Computed values

[PET-OMAD-S (machine-learned potential)] CsCl-type AgBr (space group Pm-3m): ΔH_f = -0.18 eV per atom [experiment: AgBr (Fm-3m): formation enthalpy = -0.5218 eV/atom (298 K)]
[PW91] NbTaW2 (space group P4/mmm): electronic density of states near the Fermi level (within about 0.2 eV) = 0.683 states/eV per atom, average electron speed at the Fermi level = 6.727 10⁵ m/s
[B3LYP] KCdSb (space group P4/nmm, #129), (001) in-plane biaxial strain of -2%: computed minimum direct band gap = 0.785 eV
[GFN1-xTB (tight binding)] Ti4NbN5 (space group I4/m, #87), (001) in-plane biaxial strain of +3%: mean atomic volume = 8.9 Å3/atom
[PET-OMat-S (machine-learned potential)] Hf2Sn2TeS3Se4, two-dimensional structure, biaxial strain ε_∥ = +2%: strain energy = 5.487 meV/atom, mean in-plane stress (σ_xx + σ_yy)/2 (negative in compression) = 0.995 N/m
[r2SCAN meta-GGA] Au3Ag2Sn (space group C2/m, #12), (001) in-plane biaxial strain of -1.5%: mean atomic volume = 18.3 Å3/atom
[HSE06@PBE] 4H-SiC (space group P63mc), started as P63mc (form 1): computed minimum direct band gap = 4.400 eV [experiment: SiC (cubic, F-43m): smallest direct gap = 6.0 eV (300 K)]
[revTPSS] HfTiZr2O8 (space group I-42m), +2.25% biaxial strain in the (001) plane: computed minimum direct band gap = 3.539 eV
[DFT (PBEsol)] Ba2ZrPbO6 (space group I4/m), +1.6% biaxial strain in the (001) plane: static ε_r = 40.2
[PET-OMAD-S (machine-learned potential)] W2Ag (space group Fmmm, #69): mean atomic volume = 16.0 Å3/atom
[DFT (PBEsol)] HfWO5 (space group Pmm2): mean atomic volume = 14.0 Å3/atom
[HSEsol] MgGeO2 (space group Cm, #8): computed minimum direct band gap = 2.722 eV
[PBEsol+U] Cu2GaAlO4 (space group C2/m, #12): conduction-band effective mass = 0.46 m₀
[HSE06 hybrid DFT] CoCl2, two-dimensional structure, biaxial strain ε_∥ = +3.6%: largest local magnetic moment (spin contribution) = 2.696 μ_B
[DFT (PBEsol)] Ag2In3 (space group C2/m, #12) (remark: without LO-TO splitting): highest optical phonon frequency at Γ = 152 cm^-1
[MACE-MPA-0 (machine-learned potential)] ZrSi4C4Sn (space group Imm2, #44) (remark: without LO-TO splitting): highest optical phonon frequency at Γ = 752 cm^-1
[DFT (PBE)] Fe8Co7Ni (space group P4/mmm), +2% biaxial strain in the (001) plane, other dimensions held: largest local magnetic moment (spin contribution) = 2.821 μ_B, average of the two in-plane principal stresses (tension taken as positive) = 7.251 GPa
[WC] MgZnO2 (space group P3m1) (remark: doubtful: it includes the strain energy of another functional's geometry): energy per atom referenced to the Pmmn structure = 3.80 meV/atom
[PET-MAD-S 1.6 (machine-learned potential)] KLaZr2O6 (space group I-42m, #121), (001) in-plane biaxial strain of +1.6%: strain energy = 6.072 meV/atom, average of the two in-plane principal stresses (tension taken as positive) = 4.304 GPa
[MACE-MPA-0 (machine-learned potential)] WTiO4 (space group Cmmm), +0.5% uniaxial strain along [001] (remark: doubtful: it relaxed to a cell whose proportions differ from the given one's by over 8%): mean atomic volume = 11.6 Å3/atom
[DFT-LDA] Ge2SbGaTe5 (space group P3m1, #156): ΔH_f = -0.12 eV per atom
[PET-OMat-S (machine-learned potential)] Cu2AlInTe4 (space group I-4, #82) (remark: without LO-TO splitting): highest optical phonon frequency at Γ = 286 cm^-1
[RPBE] CuGaSSe (space group Cc, #9): mean atomic volume = 22.3 Å3/atom
[CHGNet 0.3.0 (machine-learned potential)] CoCu (space group P-6m2, #187), under biaxial strain of +1.6% in the (10-10) plane, other dimensions fixed: strain energy = 4.397 meV/atom, average of the two in-plane principal stresses (tension taken as positive) = 4.178 GPa
[LAK] AlBAs2 (space group I212121, #24): hole effective mass (harmonic mean over directions) = 0.352 m₀
[DFT (PBE)] GeSiN2O (space group P21): mean atomic volume = 13.2 Å3/atom
[DFT-LDA] TaNbS2Te2 (space group P-6m2), +3% biaxial strain in the (0001) plane: electronic density of states near the Fermi level (within about 0.2 eV) = 0.844 states/eV per atom
[HSE06@PBE] hexagonal La2O2S, +2.4% [0001] uniaxial strain, lateral dimensions fixed: computed energy gap = 4.35 eV
[DFT (PBEsol)] In3Al2P3As2 (space group Cm, #8), (001) in-plane biaxial strain of -0.75%: conduction-band effective mass = 0.08 m₀
[DFT (PBEsol)] In2AlN3 (space group P3m1, #156): isotropic shear modulus μ (Hill approximation) = 64.12 GPa, Young's modulus (Voigt–Reuss–Hill average) = 168.6 GPa, stiffness matrix element C11 = 250.2 GPa, stiffness matrix element C12 = 101.6 GPa, stiffness matrix element C13 = 88.29 GPa
[PET-OMat-S (machine-learned potential)] VSiC2 (space group P3m1): stiffness matrix element C44 = 42.49 GPa
[r2SCAN+D3(BJ)] BiSbTe3 (space group P3m1, #156), under uniaxial strain of +1.5% in the [11-20] direction: average lateral strain = -0.516 %